Calculated properties

formula & space group & method & square of the largest thickness-shear coupling factor k [%] & maximum clamped-film piezoelectric constant e31,f [C m⁻²] & maximum harvesting FOM (e31,f)²/(ε_0ε_r) [GPa] \\
\hline
CuGa3P2Se2 & P-4m2 & r²SCAN & 0.1 & 0.07 & 0 \\
SrS3 & P-421m & r²SCAN & 5.0 & 0.43 & 1.9 \\
PdSnS & Pca21 & r²SCAN & 0.6 & 0.56 & 0.96 \\
wurtzite AlN & P63mc & r²SCAN & 6.2 & 1.00 & 11.7 \\
Ba3TiMo2O9 & C2 & r2SCAN+U and PBEsol+U & 2.5 & 0.51 & 0.88 \\
Al2Sn2S5 & Pna21 & r²SCAN & 4.2 & 0.47 & 1.1 \\
Zn2Al2S5 & P21 & r²SCAN & 1.0 & 0.22 & 0.7 \\
BiRhTe & P213 & r²SCAN & 0.4 & 0.33 & 0.3 \\
Se2S & P21 & r2SCAN+rVV10 and r2SCAN & 2.5 & 0.14 & 0.3 \\
MnCr2GeSe6 & R3 & r2SCAN+U and HSE06 & 1.1 & 0.38 & 0.8 \\
ordered AuSe0.5S0.5 & Cm & r2SCAN+rVV10 and r2SCAN & 1.5 & 0.17 & 0.28 \\
ordered Ba1.5Sr0.5ZnWO6 & R3m & r²SCAN & 0.4 & 0.34 & 0.37 \\